DFT results

orthorhombic Sr2Si was studied in r2SCAN meta-GGA, where its theoretical density equals 3.37 g/cm3, its energy above the convex hull of competing phases equals -35 meV atom⁻¹ and its E_coh equals 3.22 eV per atom.
Ag2ZnIn2S5 (space group C2221) was studied in r2SCAN+rVV10, where its theoretical density equals 4.81 g/cm3, its energy above the convex hull of competing phases equals 13 meV atom⁻¹ and its E_coh equals 3.49 eV per atom.
Within r2SCAN meta-GGA, MnGe2 (space group I4/mcm) is found to have a theoretical density of 7.28 g/cm3, an energy above the convex hull of competing phases of 172 meV atom⁻¹, an E_coh of 3.59 eV per atom and a DOS at the Fermi level of 0.46 per eV per atom.
Within r2SCAN+rVV10, FeSi4P4 (space group P1) is found to have a theoretical density of 3.41 g/cm3, an energy above the convex hull of competing phases of -38 meV atom⁻¹ and an E_coh of 4.55 eV per atom.
CuV2O6 (space group P-1) was studied in r2SCAN+U, where its theoretical density equals 3.96 g/cm3 and its energy above the convex hull of competing phases equals -3 meV atom⁻¹.
Within r2SCAN meta-GGA, Sc2IrGa (space group Fm-3m) is found to have a theoretical density of 8.32 g/cm3, an energy above the convex hull of competing phases of 39 meV atom⁻¹, an E_coh of 5.37 eV per atom and a DOS at the Fermi level of 0.44 per eV per atom.
Measurements on ZnCl2 (I-42d) find a density of 2.91 g/cm³ (α). Measurements on ZnCl2 (phase not stated) find a cohesive energy of 789.14 kJ/mol (atomisation enthalpy at 298 K). ZnCl2 (space group I-42d) was studied in r2SCAN meta-GGA, where its theoretical density equals 2.92 g/cm3, its energy above the convex hull of competing phases equals -747 meV atom⁻¹ and its E_coh equals 2.74 eV per atom.
Measurements on AlSb (F-43m) find a density of 4.26 g/cm³ (cubic, 298 K) and a cohesive energy of 160 kcal/mol. AlSb (space group F-43m) was studied in r2SCAN+rVV10, where its theoretical density equals 4.23 g/cm3, its energy above the convex hull of competing phases equals -238 meV atom⁻¹ and its E_coh equals 3.51 eV per atom.